compound	case	theory	Wiberg bond index (WBI) between Cu and the hydroxo ligand	Wiberg bond index between copper and the aqua ligand
water-solvated [Cu(OH)(H₂O)] complex	linear singlet complex	ωB97M-V/SMD//B3LYP-D4 with no outer waters	0.33	0.19